At the r2SCAN+rVV10 level, layered hexagonal (held flat) Al0.67Sc0.33N with B on 12.5% of the cation sites (stress-free, one quasi-random Al26Sc16B6N48 cell) shows a volume per cation of 21.80 Å³ and an axial ratio of 1.328. According to r2SCAN+rVV10, Pca2_1 HfO2:(La,Ce) with 12.5% La and 6.25% Ce on the cation sublattice and 3.12% charge-compensating V_O on the O sublattice (stress-free, single Hf26La4Ce2O62 special quasirandom structure, lowest-barrier path found without constraints for polarization reversal in 32 formula units) (remark: the polar phase is strongly distorted) has a V_TS per cation of 34.97 Å³ and a calculated E_gap (at the transition state) of 2.0 eV. At the r2SCAN+rVV10 level, ZnO (wurtzite), Mg content 41.7% of cation sites (stress-free, single Zn28Mg20O48 special quasirandom structure, lowest-barrier path found without constraints for polarization reversal in 48 formula units) shows a V_TS per cation of 22.63 Å³, a (c/a)_TS of 1.352 and a calculated E_gap (at the transition state) of 2.3 eV. At the r2SCAN+rVV10 level, tetragonal (P42/nmc) Hf0.5Zr0.5O2 with Sc on 18.8% of the cation sites and compensating vacancies on 4.69% of the O sites (stress-free, one quasi-random Hf13Zr13Sc6O61 cell) (remark: the tetragonal cell is distorted, and is tetragonal only on average; nearer to cubic than to tetragonal) shows a volume per cation of 32.78 Å³. According to r2SCAN+rVV10, monoclinic P21/c ZrO2 with 6.25% cation-site Sr doping and 3.12% of O sites vacant for charge compensation (+2% biaxial strain relative to the polar phase's (111) plane, lowest-energy orientation for this phase, one Zr30Sr2O62 SQS cell) has a volume per cation of 34.60 Å³ and a σ_∥ (mean in-plane stress, tensile positive) of -1.7 GPa. According to r2SCAN+rVV10, wurtzite-type GaN with magnesium substituted on 25% and tin on 25% of the cation sites (stress-free, Ga24Mg12Sn12N48 SQS supercell, one configuration) has a volume per cation of 25.09 Å³, an axial ratio of 1.611 and a mean wurtzite internal parameter u of 0.3795. At the r2SCAN+rVV10 level, the polar Pca2₁ phase of ZrO2 with 3.12 cat.% Mg and compensating vacancies on 1.56% of O sites ((001) film, -2% biaxial strain, Zr31MgO63 SQS cell, homogeneous polarization switching via the tetragonal phase) shows a V_TS per cation of 32.94 Å³ and a calculated E_gap (at the transition state) of 4.3 eV. According to r2SCAN+rVV10, AlN (wurtzite), La content 16.7% of cation sites ((0001) film, -1% biaxial strain, one Al40La8N48 SQS, lowest-barrier unconstrained switching path found, 48 f.u.) has a V_TS per cation of 23.65 Å³, a (c/a)_TS of 1.647 and a calculated E_gap (at the transition state) of 2.7 eV. According to r2SCAN+rVV10, polar orthorhombic (Pca21) ZrO2 with Mg on 3.12% of the cation sites and compensating vacancies on 1.56% of the O sites (stress-free, one quasi-random Zr31MgO63 cell, uniform polarization reversal with oxygen crossing the cation planes, through Pbcm) has a V_TS per cation of 33.15 Å³ and a calculated E_gap (at the transition state) of 3.8 eV. At the r2SCAN+rVV10 level, the polar Pca2₁ phase of Hf0.5Zr0.5O2 with 3.12 cat.% Ca and compensating vacancies on 1.56% of O sites ((111) film, -1% biaxial strain, Zr16Hf15CaO63 SQS cell, homogeneous polarization switching via the tetragonal phase) shows a V_TS per cation of 33.40 Å³ and a calculated E_gap (at the transition state) of 4.3 eV. According to r2SCAN+rVV10, wurtzite AlN with Mg on 6.25% of the cation sites and compensating vacancies on 2.08% of the N sites (stress-free, one quasi-random Al45Mg3N47 cell) has a volume per cation of 21.14 Å³, an axial ratio of 1.594 and a mean wurtzite internal parameter u of 0.3853. According to r2SCAN+rVV10, ZrO2 (polar orthorhombic, No. 29) doped with Y and W on 12.5% and 6.25% of the cation sites respectively (stress-free, Zr26Y4W2O64 SQS supercell, one configuration) has a volume per cation of 34.46 Å³ and a mean polar off-site displacement of the anion sublattice from fluorite of 0.271 angstrom. At the r2SCAN+rVV10 level, wurtzite-structure GaN with 12.5% cation-site occupancy by titanium and 4.17% charge-compensating metal-site vacancies (stress-free, single Ga40Ti6N48 special quasirandom structure, lowest-barrier path found without constraints for polarization reversal in 48 formula units) shows a V_TS per cation of 23.26 Å³, a (c/a)_TS of 1.620 and a calculated E_gap (at the transition state) of 1.8 eV. At the r2SCAN+rVV10 level, Pbcn-phase HfO2 with Ce substituting 6.25% of the cations (stress-free, Hf30Ce2O64 SQS supercell, one configuration) shows a volume per cation of 36.77 Å³. At the r2SCAN+rVV10 level, Al0.75Sc0.25N (wurtzite), Ga content 16.7% of cation sites (ε = +1% (biaxial), (0001) film, Al28Sc12Ga8N48 SQS supercell, collective wurtzite-to-wurtzite inversion via the layered-hexagonal geometry) shows a V_TS per cation of 20.74 Å³, a (c/a)_TS of 1.383 and a calculated E_gap (at the transition state) of 2.2 eV. According to r2SCAN+rVV10, rock salt-type AlN:Zn,Ti (12.5% Zn, 12.5% Ti, relative to all cations) (stress-free, Al36Zn6Ti6N48 SQS supercell, one configuration) has a volume per cation of 17.26 Å³.